r2SCAN gives C1 Hf2 N4 Ti3 (R3̄m) a lattice constant a of 3.112 Å and a lattice constant c of 37.69 Å.
r2SCAN predicts that In substituting for Al (site 2 of 3) in ZrAl3 (C2/m) (1 in 24) has a lattice constant a of 5.668 Å, a lattice constant b of 5.671 Å, a lattice constant c of 9.117 Å, a mean distance from the doped site to its 12 nearest neighbours of 2.983 Å and a change in volume per atom of 1.208 %.
PBEsol gives substitutional Ga on the Si site (Ga_Si) in C3 Ge1 Si4 (P4̄3m) (1/16 substitution) a lattice constant a of 4.665 Å, a mean distance from the doped site to its 4 nearest neighbours of 2.143 Å and a change in volume per atom of 0.624 %.
PBE predicts that Co1 Pd1 (R3̄m) has a lattice constant a of 2.689 Å, a lattice constant c of 12.88 Å, a density of 10.21 g/cm³, a mean distance to the nearest neighbour of 2.649 Å and a shortest distance between two atoms of 2.649 Å.
PBEsol gives substitutional S on the P site (S_P) (next to 2 Al and 2 Ga) in Al5 Ga3 P8 (P3m1) (1/16 substitution) a lattice constant a of 7.726 Å, a lattice constant c of 6.304 Å, a mean distance from the doped site to its 4 nearest neighbours of 2.429 Å and a change in volume per atom of 0.061 %.
r2SCAN gives substitutional Zn on the As site (Zn_As) in As1 P1 Ru4 (P4mm) (1/4 substitution) a lattice constant a of 3.790 Å, a lattice constant c of 5.893 Å, a mean distance from the doped site to its 9 nearest neighbours of 2.620 Å and a change in volume per atom of -0.540 %.
PBEsol predicts that InAlAsSb (R3m) has a lattice constant a of 4.300 Å, a lattice constant c of 21.27 Å, a density of 4.951 g/cm³, a mean distance to the nearest neighbour of 2.606 Å and a shortest distance between two atoms of 2.572 Å.
r2SCAN gives C4 Ge1 Si5 (Imm2) a lattice constant a of 3.156 Å, a lattice constant b of 16.43 Å and a lattice constant c of 4.596 Å.
r2SCAN gives substitutional Si on the As site (Si_As) in zinc-blende aluminum arsenide (1/16 substitution) a lattice constant a of 5.680 Å, a mean distance from the doped site to its 4 nearest neighbours of 2.429 Å and a change in volume per atom of 0.201 %.
PBE+D3(BJ) gives substitutional Sb on the Se site (Sb_Se) in S1 Se1 Zr1 (P6̄m2) (1/8 substitution) a lattice constant a of 3.578 Å, a lattice constant c of 12.17 Å, a mean distance from the doped site to its 3 nearest neighbours of 2.997 Å and a change in volume per atom of -1.782 %.
rev-vdW-DF2 gives substitutional S on the Se site (S_Se) (next to 3 Mo) in Mo1 Se2 Te2 W1 (P3m1) (1/8 substitution) a lattice constant a of 3.409 Å, a lattice constant c of 13.49 Å, a mean distance from the doped site to its 3 nearest neighbours of 2.429 Å and a change in volume per atom of -0.761 %.
PBE gives Br1 P1 Ti2 (P6̄m2) a lattice constant a of 3.349 Å, a lattice constant c of 7.047 Å, a density of 5.011 g/cm³, a mean distance to the nearest neighbour of 2.544 Å and a shortest distance between two atoms of 2.466 Å.